DFT results

Within rVV10, C10H16N4O4 [P21/c] (at 2 GPa) is found to have a lowest q = 0 optical phonon frequency ν_opt (minus sign if imaginary) of 22.19 1/cm.

Within MACE-MPA-0 (machine-learned potential), V3Pd2Pt [P4/mmm] is found to have a volume of 14 A^3/atom.

AuCl3 [P21/c] was studied in r²SCAN+D3(BJ), where its effective mass of electrons equals 1.99 m0.

Within PBEsol+D3, ordered Cd0.75Zn0.25S [P-43m] is found to have an effective mass of electrons of 0.12 m0.

Pt2CoAl3 [P4/mmm] was studied in LDA (VWN), where its electronic DOS in a window of about ±0.2 eV centered on the Fermi energy equals 0.545 states/eV per atom.

Within PBEsol, YAgSe2 [P-421m] is found to have a theoretical minimum direct band gap of 0.936 eV.

Within SOGGA, Gd2S2Te [P-3m1] is found to have a volume of 26 A^3/atom.

Lu2ZnSi2 [Immm] was studied in MACE-MPA-0 (machine-learned potential), where its volume equals 19 A^3/atom.

Within PBEsol, Fe4MnCoPt4Ni2 [P4mm] is found to have an electronic DOS in a window of about ±0.4 eV centered on the Fermi energy of 0.976 states/eV per atom, a spin polarization ratio near the Fermi energy of -39.90 % and a maximum atom-resolved spin moment of 3.320 Bohr magnetons.

LiTcO4 [Cmcm] (lattice fixed to that of LiMnO4) was studied in r²SCANh, where its strong optical absorption onset E_onset at 10 μm⁻¹ equals 4.607 eV, its reflectance R at λ = 589 nm equals 14.01 %, its refractive index at a wavelength of 589 nm equals 2.197, its imaginary part of the refractive index at 589 nm equals 0.000, its refractive index at a wavelength of 193 nm equals 1.395 and its imaginary part of the refractive index at 193 nm equals 0.891.

InSnCrCl6 [P3] was studied in rVV10, where its theoretical energy band gap equals 1.5 eV.

MoCr4Mg [F-43m] was studied in LDA, where its formation energy from the elements equals 0.2 eV/atom.

Within HSEsol, chalcopyrite AgGaS2 [I-42d] (+3% [100] uniaxial strain, lateral dimensions fixed) is found to have a theoretical energy band gap of 2.1 eV. In experiments on unstrained AgGaS2 (chalcopyrite, I-42d), the band gap is 2.64 eV.

Y6NiGe2 [P-62m] (ε_biax = +2% in the (10-10) plane, all other strains zero) was studied in LDA, where its electronic DOS in a window of about ±0.2 eV centered on the Fermi energy equals 1.450 states/eV per atom.

Within LDA, Ti4IrRh3As4 [P-43m] (lattice fixed to that of Hf4IrRh3As4) is found to have a hole conductivity effective mass (directional harmonic mean) of 0.500 m0.

Within BEEF-vdW, Rh5Co [P-3m1] is found to have a magnetization M of 0.3 μ_B/atom.

MnAu3Cd [P21/m] was studied in PBEsol (remark: without LO-TO splitting), where its ω_max(Γ) equals 177 1/cm.

Within PBEsol, A15 Cr3Ge (uniaxial [111] strain of -0.5%) is found to have a volume of 12 A^3/atom.

B19 MoRh [Pmma] (uniaxial [100] strain of -1.2%) was studied in vdW-DF-cx, where its electronic DOS in a window of about ±0.2 eV centered on the Fermi energy equals 0.815 states/eV per atom and its avg. Fermi velocity v_F equals 4.914 10⁵ m/s.

FeIr4In3 [P4/mmm] (lattice fixed to that of FeIr4Al3) was studied in r²SCAN, where its magnetization M equals 0.5 μ_B/atom.

PbCdSn2TeSe3 [C2] was studied in MACE-MPA-0 (machine-learned potential), where its volume equals 29 A^3/atom.

Within optB88-vdW, NbMo7 [P4/mmm] is found to have an electronic DOS in a window of about ±0.2 eV centered on the Fermi energy of 0.558 states/eV per atom.

Within rev-vdW-DF2, ordered LaAl0.75Ga0.25 [C2/m] is found to have a volume of 26 A^3/atom.

Within r²SCAN, IrCu [I41/amd] is found to have an electronic DOS in a window of about ±0.2 eV centered on the Fermi energy of 0.867 states/eV per atom, an avg. Fermi velocity v_F of 3.125 10⁵ m/s, a Voigt–Reuss–Hill shear modulus of 91.12 GPa, a Young's modulus E in the Hill approximation of 244.9 GPa, an elastic constant C11 of 329.4 GPa and an elastic constant C12 of 215.2 GPa.